When a substitutional calcium impurity at the dysprosium site in cubic Dy<sub>2</sub>O<sub>3</sub> (lattice site of multiplicity 8 and Wyckoff letter a, bonded to 6 O, bond lengths averaging 2.28 Å) is calculated with r2SCAN meta-GGA, the net atomic charge of Ca from Bader analysis, defect charge state -1 is 1.57 e.